{"compound": "WMg3O6", "space_group": "R-3", "system": "Ta_W defect (site 1 of 2), substitution level 1/4", "method": "r2SCAN", "total spin moment ms of the cell [μ_B]": 1, "largest single-site spin moment (m_max) [μ_B]": 0.071}
{"compound": "K2AgVCl6", "space_group": "P-3m1", "system": "neutral Ag-on-K antisite, 30-atom cell", "method": "HSE06", "total spin moment ms of the cell [μ_B]": 6, "largest single-site spin moment (m_max) [μ_B]": 1.842}
{"compound": "Rh2O3(II)-type aluminum oxide", "system": "Br_O defect (site 1 of 2), substitution level 1/24", "method": "LDA", "total spin moment ms of the cell [μ_B]": 0.925, "largest single-site spin moment (m_max) [μ_B]": 0.077}
{"compound": "In2Al5P4Sb3", "space_group": "Cm", "system": "Sn substituting for In (next to 4 P), 10% Sn", "method": "PBEsol", "total spin moment ms of the cell [μ_B]": 0.990, "largest single-site spin moment (m_max) [μ_B]": 0.123}
{"compound": "Li2O (lithia)", "space_group": "Fm-3m", "system": "Mo_Li defect, substitution level 1/32", "method": "r2SCAN+rVV10", "total spin moment ms of the cell [μ_B]": 5, "largest single-site spin moment (m_max) [μ_B]": 3.387}
{"compound": "orthorhombic AgCNS", "space_group": "Pnnm", "system": "Se substituting for Ag, 1 in 8", "method": "PBEsol", "total spin moment ms of the cell [μ_B]": 0.998}
{"compound": "VWS2Se2", "space_group": "Pm", "system": "neutral vanadium-on-W antisite defect (site 2 of 2), 24-site supercell", "method": "HSE06+D3(BJ)", "total spin moment ms of the cell [μ_B]": 4.996, "largest single-site spin moment (m_max) [μ_B]": 1.133}
{"compound": "YLiPo2", "space_group": "R-3m", "system": "Vac_Y^0 defect, 28-site supercell", "method": "AM05", "remark": "doubtful", "total spin moment ms of the cell [μ_B]": 0.014, "largest single-site spin moment (m_max) [μ_B]": 0.002}
{"compound": "stannite CdCu2SiTe4", "space_group": "I-42m", "system": "Re_Cd defect, substitution level 1/4", "method": "MS0", "remark": "doubtful: the moment doesn't fit the electron count, so bands are partly filled on this k-mesh", "total spin moment ms of the cell [μ_B]": 1.815, "largest single-site spin moment (m_max) [μ_B]": 1.110}
{"compound": "Cs2UO2Cl4 (dicesium uranyl tetrachloride)", "space_group": "C2/m", "system": "Vac_Cl^0 defect, 36-site supercell", "method": "PBEsol", "total spin moment ms of the cell [μ_B]": 1, "largest single-site spin moment (m_max) [μ_B]": 0.355}
{"compound": "ordered Rb0.5K2.5P", "space_group": "P3m1", "system": "Ge_P defect (next to 8 K and 3 Rb), substitution level 1/6", "method": "mTASK", "total spin moment ms of the cell [μ_B]": 1, "largest single-site spin moment (m_max) [μ_B]": 0.291}
{"compound": "ZrHf2Ba3O9", "space_group": "P-3m1", "system": "Ta_Hf defect, substitution level 1/6", "method": "r2SCAN", "remark": "doubtful: the moment doesn't fit the electron count, so bands are partly filled on this k-mesh", "total spin moment ms of the cell [μ_B]": 0.556, "largest single-site spin moment (m_max) [μ_B]": 0.110}
{"compound": "MgCaRb2Sb2", "space_group": "P-4m2", "system": "Vac_Rb^0 defect, 24-site supercell", "method": "PBEsol", "remark": "doubtful: the moment doesn't fit the electron count, so bands are partly filled on this k-mesh", "total spin moment ms of the cell [μ_B]": 0.805, "largest single-site spin moment (m_max) [μ_B]": 0.089}
{"compound": "In8Te3Se4S", "space_group": "P3m1", "system": "Vac_In^0 defect (site 4 of 8), 48-site supercell", "method": "rVV10", "remark": "doubtful", "total spin moment ms of the cell [μ_B]": 0.424, "largest single-site spin moment (m_max) [μ_B]": 0.043}
{"compound": "Hf3Si3N8", "space_group": "C2", "system": "In_Si defect (site 2 of 2), substitution level 1/6", "method": "PBEsol", "total spin moment ms of the cell [μ_B]": 0.999, "largest single-site spin moment (m_max) [μ_B]": 0.146}
{"compound": "Ge3Si3N8", "space_group": "P3", "system": "Ga substituting for Ge (site 1 of 2), 1 in 6", "method": "r2SCAN", "total spin moment ms of the cell [μ_B]": 1, "largest single-site spin moment (m_max) [μ_B]": 0.532}
{"compound": "Pb6S5Se", "space_group": "Pmmm", "system": "Sb_S defect (site 3 of 3), substitution level 1/10", "method": "HSE06", "remark": "doubtful: a missing or small moment may come from starting with too little spin, or none", "total spin moment ms of the cell [μ_B]": 0.000, "largest single-site spin moment (m_max) [μ_B]": 0.000}
{"compound": "TiSiO4 (titanium orthosilicate)", "space_group": "P63mc", "system": "Cu_i^0 defect, 36-site supercell", "method": "mBEEF", "total spin moment ms of the cell [μ_B]": 1, "largest single-site spin moment (m_max) [μ_B]": 0.308}
{"compound": "Al2In4NP5", "space_group": "Pm", "system": "P_i^0 defect, 24-site supercell", "method": "PBEsol", "remark": "doubtful: the cell isn't fully relaxed", "total spin moment ms of the cell [μ_B]": 0.626, "largest single-site spin moment (m_max) [μ_B]": 0.090}
{"compound": "Al6C3N2", "space_group": "R-3m", "system": "vanadium substitutional on Al (next to 1 N), substitution level 1/24", "method": "N12", "remark": "doubtful: the cell isn't fully relaxed", "total spin moment ms of the cell [μ_B]": 1.3, "largest single-site spin moment (m_max) [μ_B]": 1.320}
{"compound": "NaH4O2I", "space_group": "P-1", "system": "Se substituting for I, 1 in 6", "method": "MS0", "total spin moment ms of the cell [μ_B]": 1, "largest single-site spin moment (m_max) [μ_B]": 0.514}
{"compound": "orthorhombic BeSiN2", "space_group": "Pna21", "system": "Zn substituting for Si, 1 in 8", "method": "PBEsol", "total spin moment ms of the cell [μ_B]": 2, "largest single-site spin moment (m_max) [μ_B]": 0.241}
{"compound": "2H-molybdenum diselenide", "system": "Ga_Mo defect, substitution level 1/8", "method": "r2SCAN+D3(BJ)-ATM", "remark": "doubtful", "total spin moment ms of the cell [μ_B]": 0.275, "largest single-site spin moment (m_max) [μ_B]": 0.063}
{"compound": "InCu4Gd", "space_group": "F-43m", "system": "Vac_In^0 defect, 24-site supercell", "method": "BEEF-vdW", "remark": "doubtful", "total spin moment ms of the cell [μ_B]": 28.69, "largest single-site spin moment (m_max) [μ_B]": 6.789}
{"compound": "Rb2PoBr6", "space_group": "Fm-3m", "system": "Sb_Po defect, substitution level 1/4", "method": "r2SCAN", "total spin moment ms of the cell [μ_B]": 0.998, "largest single-site spin moment (m_max) [μ_B]": 0.179}
{"compound": "CdAt3", "space_group": "C2", "system": "neutral At vacancy (site 3 of 4), 32-atom cell", "method": "r2SCAN", "total spin moment ms of the cell [μ_B]": 1, "largest single-site spin moment (m_max) [μ_B]": 0.152}
{"compound": "ordered Ba0.25Sr0.75O", "space_group": "Pm-3m", "system": "As_O defect (next to 6 Sr), substitution level 1/16", "method": "PBEsol+SOC", "total spin moment ms of the cell [μ_B]": 0.968, "largest orbital moment magnitude on any atom [μ_B]": 0.052}
{"compound": "FeLiO3", "space_group": "R-3", "system": "Li_Fe^0 defect, 40-site supercell", "method": "LAK", "total spin moment ms of the cell [μ_B]": 3, "largest single-site spin moment (m_max) [μ_B]": 2.605}
{"compound": "LaSbO4 (lanthanum orthoantimonate)", "space_group": "C2/c", "system": "Ba_La defect, substitution level 1/8", "method": "r2SCAN+rVV10", "total spin moment ms of the cell [μ_B]": 1, "largest single-site spin moment (m_max) [μ_B]": 0.283}
{"compound": "FeMgCs2C6N6", "space_group": "Fm-3m", "system": "Vac_N^0 defect, 32-site supercell", "method": "PBEsol", "total spin moment ms of the cell [μ_B]": 1, "largest single-site spin moment (m_max) [μ_B]": 0.436}
{"compound": "Cs3IrO4", "space_group": "I4/mmm", "system": "S substituting for O, 1 in 16", "method": "r2SCAN+D3(BJ)-ATM", "total spin moment ms of the cell [μ_B]": 8, "largest single-site spin moment (m_max) [μ_B]": 0.787}
{"compound": "Sc2CsF7", "space_group": "Cmmm", "system": "Vac_F^0 defect (site 2 of 3), 30-site supercell", "method": "r2SCAN", "total spin moment ms of the cell [μ_B]": 1, "largest single-site spin moment (m_max) [μ_B]": 0.133}